Within r2SCAN+rVV10, the band of the torsion of SiH bonded to Si (mixed with the bend of H bonded to two Si; one mode per cell) at the reacting site after the step SiH3* → SiH* + H2(g) (at two bonded surface atoms (Si-SiH3 and Si-H)) on otherwise H-passivated (110) surface of Si (1.3 nm² cell) (remark: the product may have lower forms) is found to have a share of the assigned vibration in the band of 46 %.

The band of the rock of CH3 bonded to C (mixed with the N-C stretch of CH3 bonded to N; C-C stretch of CH3 bonded to C; the 2nd highest in wavenumber of 4 such; one mode per cell) at the reacting site after the step Hf(NEtMe)4 → Hf(NEtMe)3* + NEtMe* on bare α-quartz SiO2(0001), closed by siloxane bridges (1.4 nm² cell) was studied in r2SCAN+rVV10 (remark: the product may have lower forms), where its share of the assigned vibration in the band equals 28 %.